{"formula": "beta-Si3N4", "sg": "P63/m", "case": "Ti on Si's site next to a vacancy of N, on the N site with 3 Si neighbours at a mean 1.73 Å, net spin 0 μB at charge +3 and 1 μB at charge +2, in a metastable form at charge +2", "xc": "DD-r2SCAN", "remark": "it has rearranged away from the named sites; one charge is never the lowest (negative U); such values missed their lab check", "ΔE_rel at q = +3, initial geometry q = +2 [eV]": 0.74, "Huang–Rhys factor for lattice relaxation after the charge-state change +2 → +3, evaluated in charge state +3": 12, "1D effective phonon energy ħΩ, charge +3, +3/+2 CCD [meV]": 52, "ΔE_rel at q = +2, initial geometry q = +3 [eV]": 0.73, "Huang–Rhys factor for lattice relaxation after the charge-state change +3 → +2, evaluated in charge state +2": 12, "1D effective phonon energy ħΩ, charge +2, +3/+2 CCD [meV]": 51}
{"formula": "rutile tin(IV) oxide", "sg": "P4_2/mnm", "case": "N_{O} defect, spin magnetic moments of 2 and 1 μB in charge states +1 and 0, respectively", "xc": "DFT-HSE06", "remark": "one charge is never the lowest (negative U); from an extrapolated curve; such values missed their lab check", "ΔE_rel at q = +1, initial geometry q = 0 [eV]": 0.90, "Huang–Rhys factor for lattice relaxation after the charge-state change 0 → +1, evaluated in charge state +1": 29}
{"formula": "monoclinic hafnium(IV) oxide", "sg": "P2_1/c", "case": "N_{O}-N_{O}, 4-fold Hf-coordinated O site (mean distance 2.20 Å) and 4-fold Hf-coordinated O site (mean distance 2.20 Å), total magnetic moment 0 μB for q = 0 and 1 μB for q = -1, metastable configuration for q = 0", "xc": "DD-r2SCAN", "remark": "one charge is never the lowest (negative U); a lower electronic state was found; such values missed their lab check", "ΔE_rel at q = 0, initial geometry q = -1 [eV]": 2.34, "Huang–Rhys factor for lattice relaxation after the charge-state change -1 → 0, evaluated in charge state 0": 51, "1D effective phonon energy ħΩ, charge 0, 0/-1 CCD [meV]": 43, "ΔE_rel at q = -1, initial geometry q = 0 [eV]": 3.30, "Huang–Rhys factor for lattice relaxation after the charge-state change 0 → -1, evaluated in charge state -1": 93, "1D effective phonon energy ħΩ, charge -1, 0/-1 CCD [meV]": 33}
{"formula": "hexagonal lanthanum sesquioxide", "sg": "P-3m1", "case": "Sr_{La} defect, spin magnetic moments of 2 and 1 μB in charge states +1 and 0, respectively", "xc": "DFT-HSE06", "remark": "the same atoms are lower as another defect; from an extrapolated curve; such values missed their lab check", "ΔE_rel at q = +1, initial geometry q = 0 [eV]": 0.99, "Huang–Rhys factor for lattice relaxation after the charge-state change 0 → +1, evaluated in charge state +1": 39}
{"formula": "rutile germanium(IV) oxide", "case": "Mn_{Ge} defect, spin magnetic moments of 3 and 4 μB in charge states 0 and -1, respectively", "xc": "DFT-r2SCAN", "remark": "a lower electronic state was found; such values missed their lab check", "ΔE_rel at q = 0, initial geometry q = -1 [eV]": 1.01, "Huang–Rhys factor for lattice relaxation after the charge-state change -1 → 0, evaluated in charge state 0": 14, "1D effective phonon energy ħΩ, charge 0, 0/-1 CCD [meV]": 66, "ΔE_rel at q = -1, initial geometry q = 0 [eV]": 1.02, "Huang–Rhys factor for lattice relaxation after the charge-state change 0 → -1, evaluated in charge state -1": 14, "1D effective phonon energy ħΩ, charge -1, 0/-1 CCD [meV]": 66}
{"formula": "monoclinic gallium sesquioxide", "case": "Au_{Ga} defect, Ga site, CN = 6 (O), d_avg = 2.00 Å, M = 1 μB (q = +1), 0 μB (q = 0)", "xc": "DFT-HSE06", "remark": "such values missed their lab check", "ΔE_rel at q = +1, initial geometry q = 0 [eV]": 1.10, "Huang–Rhys factor for lattice relaxation after the charge-state change 0 → +1, evaluated in charge state +1": 25, "1D effective phonon energy ħΩ, charge +1, +1/0 CCD [meV]": 38, "ΔE_rel at q = 0, initial geometry q = +1 [eV]": 1.22, "Huang–Rhys factor for lattice relaxation after the charge-state change +1 → 0, evaluated in charge state 0": 31, "1D effective phonon energy ħΩ, charge 0, +1/0 CCD [meV]": 34}
{"formula": "diamond-cubic germanium", "case": "In_{Ge}-N_{Ge}, spin magnetic moments of 0 and 1 μB in charge states 0 and -1, respectively", "xc": "DFT-HSE06", "remark": "depends on the cell's size; such values missed their lab check", "ΔE_rel at q = 0, initial geometry q = -1 [eV]": 0.03, "Huang–Rhys factor for lattice relaxation after the charge-state change -1 → 0, evaluated in charge state 0": 2.0, "1D effective phonon energy ħΩ, charge 0, 0/-1 CCD [meV]": 16, "ΔE_rel at q = -1, initial geometry q = 0 [eV]": 0.03, "Huang–Rhys factor for lattice relaxation after the charge-state change 0 → -1, evaluated in charge state -1": 1.8, "1D effective phonon energy ħΩ, charge -1, 0/-1 CCD [meV]": 16}
{"formula": "zincblende gallium monoarsenide", "case": "B_{Ga}-V_{As}, μ_tot(q = 0) = 1 μB, μ_tot(q = -1) = 0 μB, q = 0 in a metastable atomic configuration", "xc": "DFT-r2SCAN", "remark": "the same atoms are lower as another defect; a lower electronic state was found; the pair isn't bound at some charges; such values missed their lab check", "ΔE_rel at q = 0, initial geometry q = -1 [eV]": 0.32, "ΔE_rel at q = -1, initial geometry q = 0 [eV]": 0.46}
{"formula": "hafnium zirconate", "sg": "Pc", "case": "Ti_{Hf} defect, spin magnetic moments of 1 and 0 μB in charge states +1 and 0, respectively", "xc": "HISS", "remark": "the same atoms are lower as another defect; such values missed their lab check", "ΔE_rel at q = +1, initial geometry q = 0 [eV]": 1.36, "Huang–Rhys factor for lattice relaxation after the charge-state change 0 → +1, evaluated in charge state +1": 39, "1D effective phonon energy ħΩ, charge +1, +1/0 CCD [meV]": 30, "ΔE_rel at q = 0, initial geometry q = +1 [eV]": 1.48, "Huang–Rhys factor for lattice relaxation after the charge-state change +1 → 0, evaluated in charge state 0": 41, "1D effective phonon energy ħΩ, charge 0, +1/0 CCD [meV]": 32}
{"formula": "rutile TiO2", "sg": "P42/mnm", "case": "Au on Ti's site, net spin 1 μB at charge 0 and 0 μB at charge -1, in a metastable form at charge 0 and -1", "xc": "DFT-HSE06", "remark": "one charge is never the lowest (negative U); depends on the cell's size; a lower state was found; such values missed their lab check", "ΔE_rel at q = 0, initial geometry q = -1 [eV]": 1.06, "Huang–Rhys factor for lattice relaxation after the charge-state change -1 → 0, evaluated in charge state 0": 31, "1D effective phonon energy ħΩ, charge 0, 0/-1 CCD [meV]": 28, "ΔE_rel at q = -1, initial geometry q = 0 [eV]": 1.10, "Huang–Rhys factor for lattice relaxation after the charge-state change 0 → -1, evaluated in charge state -1": 34, "1D effective phonon energy ħΩ, charge -1, 0/-1 CCD [meV]": 27}
{"formula": "α-aluminum(III) oxide", "sg": "R-3c", "case": "Cu_{Al} defect, spin magnetic moments of 1 and 2 μB in charge states +1 and 0, respectively", "xc": "HISS", "remark": "such values missed their lab check", "ΔE_rel at q = +1, initial geometry q = 0 [eV]": 0.92, "Huang–Rhys factor for lattice relaxation after the charge-state change 0 → +1, evaluated in charge state +1": 12, "1D effective phonon energy ħΩ, charge +1, +1/0 CCD [meV]": 62, "ΔE_rel at q = 0, initial geometry q = +1 [eV]": 1.08, "Huang–Rhys factor for lattice relaxation after the charge-state change +1 → 0, evaluated in charge state 0": 14, "1D effective phonon energy ħΩ, charge 0, +1/0 CCD [meV]": 67}
{"formula": "4H-SiC", "sg": "P63mc", "case": "vanadium (V, which isn't a vacancy) on Si's site next to a vacancy of C, on the hexagonal site of C and the hexagonal site of Si, net spin 1 μB at charge +2 and 2 μB at charge +1, in a metastable form at charge +2", "xc": "HISS", "remark": "such values missed their lab check", "ΔE_rel at q = +2, initial geometry q = +1 [eV]": 0.37, "Huang–Rhys factor for lattice relaxation after the charge-state change +1 → +2, evaluated in charge state +2": 5.9, "1D effective phonon energy ħΩ, charge +2, +2/+1 CCD [meV]": 55, "ΔE_rel at q = +1, initial geometry q = +2 [eV]": 0.39, "Huang–Rhys factor for lattice relaxation after the charge-state change +2 → +1, evaluated in charge state +1": 6.2, "1D effective phonon energy ħΩ, charge +1, +2/+1 CCD [meV]": 55}
{"formula": "diamond cubic Si", "sg": "Fd-3m", "case": "Pt on Si's site next to S on Si's site, net spin 1 μB at charge +1 and 2 μB at charge 0", "xc": "DFT-r2SCAN", "remark": "the spin is unsure; from an extrapolated curve; such values missed their lab check", "ΔE_rel at q = +1, initial geometry q = 0 [eV]": 0.09, "Huang–Rhys factor for lattice relaxation after the charge-state change 0 → +1, evaluated in charge state +1": 4.1}
{"formula": "AlSb", "sg": "F-43m", "case": "Ca on Al's site", "xc": "r2SCAN+rVV10 with HSE06 band edges", "remark": "unreliable, as a larger cell changes the relaxation energy greatly; this method missed its lab check on levels", "lattice relaxation energy for electron capture by the 0 charge state [eV]": 0.30, "⟨ħω⟩ (e⁻ capture, initial q = 0) [meV]": 20}
{"formula": "tetragonal strontium titanium trioxide", "sg": "I4/mcm", "case": "Tc_{Ti} defect, spin magnetic moments of 3 and 2 μB in charge states 0 and -1, respectively", "xc": "DFT-HSE06", "remark": "depends on the cell's size; may include a distortion of the host itself; such values missed their lab check", "ΔE_rel at q = 0, initial geometry q = -1 [eV]": 0.69, "Huang–Rhys factor for lattice relaxation after the charge-state change -1 → 0, evaluated in charge state 0": 16, "1D effective phonon energy ħΩ, charge 0, 0/-1 CCD [meV]": 31, "1D effective phonon energy ħΩ, charge -1, 0/-1 CCD [meV]": 29, "emission FWHM at 0 K for hole capture in charge state -1 [eV]": 0.47}
{"formula": "zircon-type ZrSiO4", "case": "P_{Si} defect, μ_tot(q = -2) = 1 μB, μ_tot(q = -3) = 0 μB, q = -3 in a metastable atomic configuration", "xc": "HISS", "remark": "one charge is never the lowest (negative U); a lower electronic state was found; such values missed their lab check", "ΔE_rel at q = -2, initial geometry q = -3 [eV]": 1.40, "Huang–Rhys factor for lattice relaxation after the charge-state change -3 → -2, evaluated in charge state -2": 30, "1D effective phonon energy ħΩ, charge -2, -2/-3 CCD [meV]": 42, "ΔE_rel at q = -3, initial geometry q = -2 [eV]": 1.35, "Huang–Rhys factor for lattice relaxation after the charge-state change -2 → -3, evaluated in charge state -3": 31, "1D effective phonon energy ħΩ, charge -3, -2/-3 CCD [meV]": 37}
{"formula": "w-aluminium nitride", "case": "Ta_{Al} defect, spin magnetic moments of 2 and 3 μB in charge states 0 and -1, respectively", "xc": "HISS", "remark": "such values missed their lab check", "ΔE_rel at q = 0, initial geometry q = -1 [eV]": 1.24, "Huang–Rhys factor for lattice relaxation after the charge-state change -1 → 0, evaluated in charge state 0": 46, "1D effective phonon energy ħΩ, charge 0, 0/-1 CCD [meV]": 23, "ΔE_rel at q = -1, initial geometry q = 0 [eV]": 0.91, "Huang–Rhys factor for lattice relaxation after the charge-state change 0 → -1, evaluated in charge state -1": 36, "1D effective phonon energy ħΩ, charge -1, 0/-1 CCD [meV]": 21}
{"formula": "cubic Y2O3", "sg": "Ia-3", "case": "Ge on Y's site, on the Y site with 6 O neighbours at a mean 2.28 Å, net spin 1 μB at charge 0 and 0 μB at charge -1", "xc": "DFT-HSE06", "remark": "one charge is never the lowest (negative U); such values missed their lab check", "ΔE_rel at q = 0, initial geometry q = -1 [eV]": 1.40, "ΔE_rel at q = -1, initial geometry q = 0 [eV]": 1.61}
{"formula": "bixbyite In2O3", "sg": "Ia-3", "case": "Hf on In's site next to a vacancy of O, on the In site with 6 O neighbours at a mean 2.19 Å, net spin 1 μB at charge +2 and 0 μB at charge +1", "xc": "DD-r2SCAN", "remark": "the pair isn't bound at some charges; from an extrapolated curve; such values missed their lab check", "ΔE_rel at q = +1, initial geometry q = +2 [eV]": 0.56, "Huang–Rhys factor for lattice relaxation after the charge-state change +2 → +1, evaluated in charge state +1": 22}
{"formula": "zincblende gallium monophosphide", "sg": "F-43m", "case": "Ga_{i} defect, μ_tot(q = +2) = 1 μB, μ_tot(q = +1) = 0 μB, q = +1 in a metastable atomic configuration", "xc": "DFT-HSE06", "remark": "such values missed their lab check", "ΔE_rel at q = +2, initial geometry q = +1 [eV]": 0.12, "Huang–Rhys factor for lattice relaxation after the charge-state change +1 → +2, evaluated in charge state +2": 3.5, "1D effective phonon energy ħΩ, charge +2, +2/+1 CCD [meV]": 33, "ΔE_rel at q = +1, initial geometry q = +2 [eV]": 0.11, "Huang–Rhys factor for lattice relaxation after the charge-state change +2 → +1, evaluated in charge state +1": 3.3, "1D effective phonon energy ħΩ, charge +1, +2/+1 CCD [meV]": 33}
{"formula": "wurtzite gallium mononitride", "sg": "P6_3mc", "case": "P_{N}-V_{N}, μ_tot(q = +1) = 0 μB, μ_tot(q = 0) = 1 μB, q = +1 in a metastable atomic configuration", "xc": "DFT-HSE06", "remark": "such values missed their lab check", "ΔE_rel at q = +1, initial geometry q = 0 [eV]": 0.77, "Huang–Rhys factor for lattice relaxation after the charge-state change 0 → +1, evaluated in charge state +1": 28, "1D effective phonon energy ħΩ, charge +1, +1/0 CCD [meV]": 24, "ΔE_rel at q = 0, initial geometry q = +1 [eV]": 0.73, "Huang–Rhys factor for lattice relaxation after the charge-state change +1 → 0, evaluated in charge state 0": 25, "1D effective phonon energy ħΩ, charge 0, +1/0 CCD [meV]": 25}
{"formula": "zincblende GeSi", "sg": "F-43m", "case": "Pt_{Ge} defect", "xc": "DFT-HSE06", "remark": "unreliable, as a larger cell changes the relaxation energy greatly", "relaxation energy E_rel (hole capture, initial charge -1) [eV]": 0.16}
{"formula": "wurtzite zinc monoxide", "sg": "P6_3mc", "case": "Cu_{Zn}-V_{O}, spin magnetic moments of 1 and 0 μB in charge states +2 and +1, respectively", "xc": "DFT-r2SCAN", "remark": "such values missed their lab check", "ΔE_rel at q = +2, initial geometry q = +1 [eV]": 0.70, "Huang–Rhys factor for lattice relaxation after the charge-state change +1 → +2, evaluated in charge state +2": 19, "1D effective phonon energy ħΩ, charge +2, +2/+1 CCD [meV]": 31, "ΔE_rel at q = +1, initial geometry q = +2 [eV]": 0.55, "Huang–Rhys factor for lattice relaxation after the charge-state change +2 → +1, evaluated in charge state +1": 19, "1D effective phonon energy ħΩ, charge +1, +2/+1 CCD [meV]": 22}
{"formula": "m-zirconium(IV) oxide", "case": "N_{i} defect, spin magnetic moments of 0 and 1 μB in charge states -1 and -2, respectively", "xc": "DFT-r2SCAN", "remark": "a lower electronic state was found; one charge is never the lowest (negative U); from an extrapolated curve; such values missed their lab check", "ΔE_rel at q = -2, initial geometry q = -1 [eV]": 2.56}
{"formula": "rhombohedral lanthanum aluminium oxide", "sg": "R-3c", "case": "Sr_{La} defect, spin magnetic moments of 1 and 0 μB in charge states 0 and -1, respectively", "xc": "HISS", "remark": "from an extrapolated curve; such values missed their lab check", "ΔE_rel at q = 0, initial geometry q = -1 [eV]": 1.14, "Huang–Rhys factor for lattice relaxation after the charge-state change -1 → 0, evaluated in charge state 0": 33}
{"formula": "zinc-blende BP", "sg": "F-43m", "case": "Cr on B's site", "xc": "DFT-HSE06", "remark": "unreliable, as a larger cell changes the relaxation energy greatly; this method missed its lab check on levels", "lattice relaxation energy for electron capture by the +1 charge state [eV]": 0.28}
{"formula": "alpha-quartz SiO2", "sg": "P3221", "case": "Zr on Si's site next to Zr on Si's site, net spin 0 μB at charge 0 and 1 μB at charge -1, in a metastable form at charge 0", "xc": "DFT-HSE06", "remark": "the same atoms are lower as another defect; the pair isn't bound at some charges; from an extrapolated curve; such values missed their lab check", "ΔE_rel at q = -1, initial geometry q = 0 [eV]": 1.82, "Huang–Rhys factor for lattice relaxation after the charge-state change 0 → -1, evaluated in charge state -1": 53}
{"formula": "diamond (carbon)", "case": "Mg_{C}-H_{i}, spin magnetic moments of 1 and 0 μB in charge states 0 and -1, respectively", "xc": "DD-r2SCAN", "remark": "such values missed their lab check", "ΔE_rel at q = 0, initial geometry q = -1 [eV]": 0.18, "Huang–Rhys factor for lattice relaxation after the charge-state change -1 → 0, evaluated in charge state 0": 2.4, "1D effective phonon energy ħΩ, charge 0, 0/-1 CCD [meV]": 75, "ΔE_rel at q = -1, initial geometry q = 0 [eV]": 0.20, "Huang–Rhys factor for lattice relaxation after the charge-state change 0 → -1, evaluated in charge state -1": 2.6, "1D effective phonon energy ħΩ, charge -1, 0/-1 CCD [meV]": 77}
{"formula": "InGaZnO4", "sg": "P2/m", "case": "Al on Ga's site next to Li on Zn's site, with its cations ordered, net spin 2 μB at charge +1 and 1 μB at charge 0", "xc": "DFT-HSE06", "remark": "the pair isn't bound at some charges; from an extrapolated curve; such values missed their lab check", "ΔE_rel at q = +1, initial geometry q = 0 [eV]": 0.71, "Huang–Rhys factor for lattice relaxation after the charge-state change 0 → +1, evaluated in charge state +1": 20}